1. DyAl3 (P63/mmc): r2SCAN ħΩ_p 4.5 eV, RMS Fermi speed 0.80 ×10⁶ m/s, electron–phonon coupling-weighted log-average phonon energy ħω_log 22 meV, λ-weighted rms phonon frequency √⟨ω²⟩ 26 meV, EPC constant λ × second moment of the phonon energy ⟨ω²⟩ 160 meV², phonon energy at which the cumulative electron-phonon coupling λ(ω) reaches half its total 25 meV
2. MgAu2Ga (P63/mmc): PBEsol + SOC Drude plasma frequency in the a direction 6.9 eV, ħω_p,c 4.1 eV
3. marcasite-type ruthenium dinitride: r2SCAN ħΩ_p 4.0 eV, RMS Fermi speed 0.41 ×10⁶ m/s, electron–phonon coupling-weighted log-average phonon energy ħω_log 35 meV, λ-weighted rms phonon frequency √⟨ω²⟩ 51 meV, EPC constant λ × second moment of the phonon energy ⟨ω²⟩ 1600 meV², phonon energy at which the cumulative electron-phonon coupling λ(ω) reaches half its total 32 meV
4. SrLaAgSi₃ (Fmmm): r2SCAN ħΩ_p 2.9 eV, RMS Fermi speed 0.39 ×10⁶ m/s, electron–phonon coupling-weighted log-average phonon energy ħω_log 16 meV, λ-weighted rms phonon frequency √⟨ω²⟩ 20 meV, EPC constant λ × second moment of the phonon energy ⟨ω²⟩ 230 meV², phonon energy at which the cumulative electron-phonon coupling λ(ω) reaches half its total 14 meV
5. CrAu₄ (I4/m): PBEsol Drude plasma frequency for carriers of each spin separately 3.0 eV, N(E_F) per spin 0.14 per eV per atom, electron-phonon coupling strength for carriers of either spin 0.12, transport e-ph coupling strength for each spin direction 0.12
6. Nb4GaSnC2 (P-6m2): PBEsol + SOC Drude plasma frequency in the a direction 5.5 eV, ħω_p,c 2.5 eV
7. Ba₅Al₅Sn (P-6m2): PBEsol + SOC ħΩ_p 2.3 eV, RMS Fermi speed 0.43 ×10⁶ m/s, N_↑(E_F) + N_↓(E_F) 0.34 per eV per atom, EPC constant λ 0.35, transport e-ph coupling strength (λ_tr) 0.36, phonon energy at which the cumulative transport electron-phonon coupling reaches half its total 10 meV
8. DyPtAs (P6₃/mmc): r2SCAN Drude plasma frequency in the a direction 2.7 eV, ħω_p,c 3.5 eV
9. Mg₂Ga₅ (I4/mmm): r2SCAN Drude plasma frequency in the a direction 5.4 eV, ħω_p,c 3.7 eV
10. DyPd₂Ge₂ (I4/mmm): r2SCAN Drude plasma frequency in the a direction 4.7 eV, ħω_p,c 7.0 eV
11. CaNi4As3 (P4/mmm): r2SCAN ħΩ_p 4.5 eV, RMS Fermi speed 0.41 ×10⁶ m/s, N_↑(E_F) + N_↓(E_F) 0.71 per eV per atom, EPC constant λ 0.56, transport e-ph coupling strength (λ_tr) 0.65, phonon energy at which the cumulative transport electron-phonon coupling reaches half its total 10 meV
12. LaPdPb (P-62m): PBEsol + SOC ħΩ_p 2.2 eV, RMS Fermi speed 0.37 ×10⁶ m/s, N_↑(E_F) + N_↓(E_F) 0.31 per eV per atom, EPC constant λ 0.19, transport e-ph coupling strength (λ_tr) 0.20, phonon energy at which the cumulative transport electron-phonon coupling reaches half its total 9.4 meV
13. half-Heusler MgCuSb (F-43m): r2SCAN ħΩ_p 2.2 eV, RMS Fermi speed 0.58 ×10⁶ m/s, electron–phonon coupling-weighted log-average phonon energy ħω_log 14 meV, λ-weighted rms phonon frequency √⟨ω²⟩ 18 meV, EPC constant λ × second moment of the phonon energy ⟨ω²⟩ 33 meV², phonon energy at which the cumulative electron-phonon coupling λ(ω) reaches half its total 15 meV
14. Ti₃W (Cmcm): PBEsol + SOC ħΩ_p 3.6 eV, RMS Fermi speed 0.23 ×10⁶ m/s, electron–phonon coupling-weighted log-average phonon energy ħω_log 13 meV, λ-weighted rms phonon frequency √⟨ω²⟩ 17 meV, EPC constant λ × second moment of the phonon energy ⟨ω²⟩ 440 meV², phonon energy at which the cumulative electron-phonon coupling λ(ω) reaches half its total 13 meV
15. NiCu3 (C2/m): r2SCAN ħΩ_p 6.3 eV, RMS Fermi speed 0.59 ×10⁶ m/s, N_↑(E_F) + N_↓(E_F) 0.48 per eV per atom, EPC constant λ 0.10, transport e-ph coupling strength (λ_tr) 0.10, phonon energy at which the cumulative transport electron-phonon coupling reaches half its total 22 meV
16. Sc₂AsTe (R-3m): r2SCAN ħΩ_p 3.7 eV, RMS Fermi speed 0.51 ×10⁶ m/s, electron–phonon coupling-weighted log-average phonon energy ħω_log 20 meV, λ-weighted rms phonon frequency √⟨ω²⟩ 22 meV, EPC constant λ × second moment of the phonon energy ⟨ω²⟩ 120 meV², phonon energy at which the cumulative electron-phonon coupling λ(ω) reaches half its total 22 meV
17. Zr₃Cu₄Ge₂ (P-62m): r2SCAN Drude plasma frequency in the a direction 2.1 eV, ħω_p,c 2.2 eV
18. ErSi (Cmcm): r2SCAN Drude plasma frequency in the a direction 2.2 eV, b-axis plasma energy 3.0 eV, ħω_p,c 5.8 eV
19. Pd₅TlP (P4/mmm): r2SCAN ħΩ_p 3.3 eV, RMS Fermi speed 0.68 ×10⁶ m/s, N_↑(E_F) + N_↓(E_F) 0.14 per eV per atom, EPC constant λ 0.13, transport e-ph coupling strength (λ_tr) 0.13, phonon energy at which the cumulative transport electron-phonon coupling reaches half its total 12 meV
20. Ni3In2Sn (P6/mmm): r2SCAN Drude plasma frequency in the a direction 3.7 eV, ħω_p,c 7.1 eV
21. SmPdSb2 (P4/nmm): r2SCAN Drude plasma frequency in the a direction 4.9 eV, ħω_p,c 2.5 eV
22. LaPdTl (P-62m): PBEsol + SOC ħΩ_p 2.9 eV, RMS Fermi speed 0.31 ×10⁶ m/s, electron–phonon coupling-weighted log-average phonon energy ħω_log 8.8 meV, λ-weighted rms phonon frequency √⟨ω²⟩ 10 meV, EPC constant λ × second moment of the phonon energy ⟨ω²⟩ 60 meV², phonon energy at which the cumulative electron-phonon coupling λ(ω) reaches half its total 9.5 meV
23. Y₅P₄S (I4/m): r2SCAN ħΩ_p 3.6 eV, RMS Fermi speed 0.80 ×10⁶ m/s, N_↑(E_F) + N_↓(E_F) 0.18 per eV per atom, EPC constant λ 0.16, transport e-ph coupling strength (λ_tr) 0.20, phonon energy at which the cumulative transport electron-phonon coupling reaches half its total 29 meV
24. Ta4NiP (P4/mcc): PBEsol + SOC ħΩ_p 2.8 eV, RMS Fermi speed 0.24 ×10⁶ m/s, electron–phonon coupling-weighted log-average phonon energy ħω_log 16 meV, λ-weighted rms phonon frequency √⟨ω²⟩ 20 meV, EPC constant λ × second moment of the phonon energy ⟨ω²⟩ 230 meV², phonon energy at which the cumulative electron-phonon coupling λ(ω) reaches half its total 15 meV
25. Pd5Al (Pnma): PBEsol Drude plasma frequency in the a direction 4.2 eV, b-axis plasma energy 4.6 eV, ħω_p,c 4.6 eV
26. Ti₂MnRh (P4/mmm): r2SCAN ħΩ_p 2.7 eV, RMS Fermi speed 0.46 ×10⁶ m/s, N_↑(E_F) + N_↓(E_F) 0.18 per eV per atom, EPC constant λ 0.08, transport e-ph coupling strength (λ_tr) 0.08, phonon energy at which the cumulative transport electron-phonon coupling reaches half its total 26 meV
27. HoPtAs (P6₃/mmc): r2SCAN Drude plasma frequency in the a direction 2.7 eV, ħω_p,c 3.8 eV
28. Nb₃S₂ (I4/mmm): r2SCAN ħΩ_p 4.2 eV, RMS Fermi speed 0.55 ×10⁶ m/s, electron–phonon coupling-weighted log-average phonon energy ħω_log 20 meV, λ-weighted rms phonon frequency √⟨ω²⟩ 23 meV, EPC constant λ × second moment of the phonon energy ⟨ω²⟩ 260 meV², phonon energy at which the cumulative electron-phonon coupling λ(ω) reaches half its total 20 meV
29. YMg2Pd5 (I4/mmm): r2SCAN ħΩ_p 4.5 eV, RMS Fermi speed 0.67 ×10⁶ m/s, N_↑(E_F) + N_↓(E_F) 0.28 per eV per atom, EPC constant λ 0.15, transport e-ph coupling strength (λ_tr) 0.15, phonon energy at which the cumulative transport electron-phonon coupling reaches half its total 14 meV
30. PrAgSb₂ (P4/nmm): r2SCAN ħΩ_p 4.6 eV, RMS Fermi speed 0.92 ×10⁶ m/s, electron–phonon coupling-weighted log-average phonon energy ħω_log 11 meV, λ-weighted rms phonon frequency √⟨ω²⟩ 13 meV, EPC constant λ × second moment of the phonon energy ⟨ω²⟩ 52 meV², phonon energy at which the cumulative electron-phonon coupling λ(ω) reaches half its total 12 meV
31. Hf3B4 (Immm): PBEsol + SOC Drude plasma frequency in the a direction 5.5 eV, b-axis plasma energy 3.8 eV, ħω_p,c 3.2 eV
32. YRh₂GeSi (I4mm): r2SCAN Drude plasma frequency in the a direction 3.5 eV, ħω_p,c 5.2 eV